DFT results

antiperovskite Nd3InN by r2SCAN (remark: without LO-TO splitting) => highest Γ-point phonon frequency 356 cm-1
CaPd3Ti4O12 in Im-3, holes by HSE06 + spin-orbit coupling (remark: The holes are so heavy that they may hop rather than move in bands, which the calculation assumes) => 600 K Seebeck coefficient when doped to 1e+18 carriers per cubic centimeter 827 μV/K, 600 K Seebeck coefficient when doped to 1e+19 carriers per cubic centimeter 629 μV/K, 600 K Seebeck coefficient when doped to 1e+20 carriers per cubic centimeter 430 μV/K, 600 K Seebeck coefficient when doped to 1e+21 carriers per cubic centimeter 234 μV/K
AgAlSiSe4 in I-4, T = 600 K by r²SCAN+rVV10 => cutoff frequency for 50% of the phonon heat transport 27 cm-1, cutoff frequency for 90% of the phonon heat transport 106 cm-1
Mg3HfZr2N6 in C2/m by r2SCAN => 1D u_rms(Mg) at 298 K 0.074 angstrom, 1D u_rms(Hf) at 298 K 0.055 angstrom, 1D u_rms(Zr) at 298 K 0.056 angstrom, 1D u_rms(N) at 298 K 0.062 angstrom
La2TeI2 in R-3m by r²SCAN+rVV10 => mean atomic volume 38.6 Å^3/atom
chalcopyrite BeSnAs2 in I-42d, holes by r²SCAN + spin-orbit coupling (remark: The undoped crystal's own electrons and holes change the coefficient by 10 μV/K or more up to 10¹⁸ per cm³ at 900 K, and the second set's often at heavier doping and lower temperature too. Those values hang on the gap, and on giving electrons and holes the same relaxation time. r2SCAN usually makes a gap too narrow. HSE06 gives these bands a gap of 1.22 eV) => maximum power factor per unit relaxation time (PF/τ) at 300 K 7.7 ×10¹⁰ W/(m K² s), maximum power factor per unit relaxation time (PF/τ) at 600 K 28 ×10¹⁰ W/(m K² s), maximum power factor per unit relaxation time (PF/τ) at 900 K 56 ×10¹⁰ W/(m K² s)
CaMg2F6 in C2/m by r2SCAN => F a-axis RMS displacement at 298 K 0.113 angstrom, root-mean-square displacement of fluorine atoms along b at 298 K 0.117 angstrom, √⟨u_c²⟩ of F at 298 K 0.118 angstrom
cobalt(III) oxide (Co2O3) in Pbca by r²SCAN+U => average vibrational frequency of the cobalt atoms 352 cm-1, average vibrational frequency of the oxygen atoms 579 cm-1
Nb3SeI3Br4 in P3m1, T = 600 K by r²SCAN+rVV10 => lattice contribution to the thermal conductivity parallel to a 1.9 W/m-K, κ_lat (b axis) 1.9 W/m-K, c-axis lattice thermal conductivity 0.45 W/m-K
Ti4C3N in R-3m by r2SCAN => ħω_max 92 meV
Sr2Zn3O5 in Immm by r²SCAN + spin-orbit coupling (remark: The undoped crystal's own electrons and holes change the coefficient by 10 μV/K or more up to 10¹⁸ per cm³ at 900 K, and the second set's often at heavier doping and lower temperature too. Those values hang on the gap, and on giving electrons and holes the same relaxation time. r2SCAN usually makes a gap too narrow. HSE06 gives these bands a gap of 2.01 eV) => intrinsic charge-carrier density (ni, 600 K) 5.6e+15 cm⁻³, intrinsic charge-carrier density (ni, 900 K) 2.3e+17 cm⁻³
Ba2Sr2Fe4O11 in Cmmm by r²SCAN+U => 1D u_rms(Ba) at 298 K 0.072 angstrom, 1D u_rms(Sr) at 298 K 0.074 angstrom, 1D u_rms(Fe) at 298 K 0.063 angstrom, 1D u_rms(O) at 298 K 0.085 angstrom